Computed values

* the first transition state in the aqueous cleavage of the In-O bond of InCl2(H2O)-OIn(OH)2(H2O) (a cluster model of In2O3) by F⁻, 3 further explicit waters, etchant at 1 mol/L, a path on which the metal first binds the new group; at this point: In-F forms: ωB97M-V/SMD//B3LYP-D4 In-O Wiberg bond order (bond to the leaving group) 0.34, intrinsic atomic orbital charge on the central In 1.32 e, intrinsic atomic orbital charge on the leaving O -0.90 e, In-F Wiberg bond order (forming bond) 0.09